SiSSe (Ima2), at 2 GPa by r²SCAN+D3(BJ) -> lowest ω_opt(Γ) (< 0 if imaginary) 88.64 cm^-1
tetragonal PdRh2V (P4/mmm, no. 123) by r²SCAN -> average volume per atom 14 A^3/atom